Computed values

1. CsF₄Rb₃ in Pm-3m, cubic: r2SCAN+rVV10 density 4.18 g/cm³, formation energy with respect to competing phases 15 meV atom⁻¹, atomisation energy per atom 3.75 eV per atom
2. Lu₂Te₃ (lutetium(III) telluride) in Fddd, orthorhombic: r2SCAN meta-GGA density 7.31 g/cm³, atomisation energy per atom 4.65 eV per atom; vs measured: density 7.8 g/cm³